DFT results

Compound, Case, Theory, Remark, "Reaction energy E_rxn, non-interacting separate adsorbates [eV]"
reaction Ru(CH2CHCH2)2(cod)* → Ru(CH2CHCH2)(cod)* + CH2CHCH2* on Ru(0001), "cod: 1,5-cyclooctadiene", rev-vdW-DF2, this method puts whole depositions too far uphill, -2.39